The ligand transfer F* + TiCl4 → Cl* + TiFCl3, which hands Cl to a top Sn atom (originally bonded to 6 F; already with 1 Cl in place of as many F) on SnF4(001) (1.65 nm² cell) was studied in r2SCAN+rVV10 (remark: this method missed its lab check on barriers; a lower path may exist; the product has a lower form; the saddle may be that of another motion), where its overall activation barrier including product desorption (maximum energy increase from any state to a subsequent one) equals 1.86 eV.
Within RPBE on rescaled rev-vdW-DF2 geometries, O diffusion into the Sc-terminated ScSi(010) surface (c < a < b axes, O loading 5.2 atoms/nm² (3 per cell), one atom—the most weakly bound—going from its preferred surface site to its preferred site ≤ 2.15 Å deep, rest of the layer on the surface) (remark: not checked against measurements) is found to have an effective barrier for the overall process, ZPE not included of 1.21 eV.
The reaction Si-O-H* + LaCp3 → Si-O-La(C5H5)2* + CpH (next cycle's ligand exchange; following O-H* + SiCl4 → O-SiCl3* + HCl and then O-SiCl3* + H2O → O-SiCl2(OH)* + HCl and then O-SiCl2(OH)* + H2O → O-SiCl(OH)2* + HCl and then O-SiCl(OH)2* + H2O → O-Si(OH)3* + HCl; the grafted Si is bonded to one O of the surface) on hydroxylated α-cristobalite SiO2(101) (single silanols, 4.9 OH/nm²) (cell area 1.63 nm²) was studied in HSE06-D3(BJ)//r2SCAN+rVV10 (remark: r2SCAN+rVV10 missed its lab check on barriers; the path ends above the lowest product, and the step's own rise may be far lower), where its overall E_a (max. rise from any state to a later state, incl. desorption) equals 1.00 eV.
Within RPBE//r2SCAN+rVV10, the ligand transfer F* + Ga(CH3)3 → CH3* + GaF(CH3)2, which hands CH3 to a top Hf atom (originally bonded to 6 F) on HfF4(100) (1.52 nm² cell) (remark: r2SCAN+rVV10 missed its lab check on barriers; a lower path may exist; a more strongly bound state lies off this path) is found to have an overall activation barrier including product desorption (maximum energy increase from any state to a subsequent one) of 1.03 eV.
outward diffusion of N at the Al-terminated θ-CuAl2(001) surface (the most weakly bound atom of an adsorbed layer of 5.5 N atoms/nm² (4 per cell), with the others left on the surface, from its most stable site 2.15 to 5 Å deep to that up to 2.15 Å deep) was studied in rev-vdW-DF2 (remark: not checked against measurements), where its effective barrier for the overall process, ZPE not included equals 1.05 eV, its zero-point energy (ZPE) contribution to the activation barrier equals -0.02 eV and its preexponential factor A at 300 °C equals 8e+12 s⁻¹.
diffusion of subsurface H toward the Mo(100) surface (H overlayer of areal density 10.1 nm⁻² (8 atoms per cell), most weakly held atom rising from its optimal site 2.15 to 4.3 Å beneath the surface to its optimal site no more than 2.15 Å beneath it, remainder left adsorbed) was studied in RPBE on rescaled rev-vdW-DF2 geometries (remark: not checked against measurements), where its effective barrier for the overall process, ZPE not included equals 0.21 eV.
Within RPBE on rescaled rev-vdW-DF2 geometries, inward migration of atomic oxygen at the (10-11) surface of ruthenium (most weakly bound atom of a 4.5 atoms/nm² O adlayer (3 per cell), the rest remaining adsorbed, from its most stable subsurface site within 2.15 Å of the surface to its most stable site at a depth of 2.15–4.3 Å) (remark: not checked against measurements) is found to have an effective barrier for the overall process, ZPE not included of 2.55 eV.
near-surface outward diffusion of atomic N in the Al-terminated Al3Ta(110) slab (N overlayer of areal density 4.3 nm⁻² (3 atoms per cell), most weakly held atom rising from its optimal site 2.15 to 5 Å beneath the surface to its optimal site no more than 2.15 Å beneath it, remainder left adsorbed) was studied in rev-vdW-DF2 (remark: not checked against measurements), where its effective barrier for the overall process, ZPE not included equals 0.65 eV, its zero-point energy (ZPE) contribution to the activation barrier equals -0.01 eV and its preexponential factor A at 300 °C equals 5.9e+12 s⁻¹.
Within r2SCAN+rVV10, the ligand transfer F* + SiHCl(CH3)2 → H* + SiFCl(CH3)2, which hands H to a top Al atom (originally bonded to 2 O and 2 F) on fluorinated α-Al2O3(0001), with 10.2 F per nm² (1.37 nm² cell) (remark: this method missed its lab check on barriers; a more strongly bound state lies off this path; the starting site has a lower form) is found to have an overall activation barrier including product desorption (maximum energy increase from any state to a subsequent one) of 0.76 eV.
The ligand transfer F* + TaCl5 → Cl* + TaFCl4, which hands Cl to a top Zn atom (originally bonded to 4 F and 1 O) on fluorinated wz-ZnO(10-10), 11.9 F nm⁻² (1.34 nm² supercell) was studied in r2SCAN+rVV10 (remark: this method missed its lab check on barriers; a higher saddle may lie on the way; a lower path may exist; a more strongly bound state lies off this path; the surface is metastable, as it has a lower form), where its overall activation barrier including product desorption (maximum energy increase from any state to a subsequent one) equals 1.22 eV.
Within r2SCAN+rVV10, the ligand transfer F* + Al(CH3)3 → CH3* + AlF(CH3)2, which hands CH3 to a top Hf atom (originally bonded to 6 F) on amorphous form of HfOF2 (1.39 nm² supercell) (remark: this method missed its lab check on barriers; a higher saddle may lie on the way; a more strongly bound state lies off this path; one site of one small amorphous model; the barrier may be largely the molecule's release from another site) is found to have an overall activation barrier including product desorption (maximum energy increase from any state to a subsequent one) of 2.04 eV.
Within r2SCAN+rVV10, the etch step (*C)3Si• + F2(g) → (*C)3SiF + F(g) (the dangling bond taking F from F2) on 4H-SiC(0001), with one H on each top Si atom (0.98 nm² cell) (remark: this method missed its lab check on barriers; no saddle was found; on the hexagonally stacked one of this polytype's two terraces; other bonds change too; semilocal DFT tends to lower or remove radicals' barriers) is found to have an overall E_a (max. rise from any state to a later one, incl. desorption) of 2.23 eV.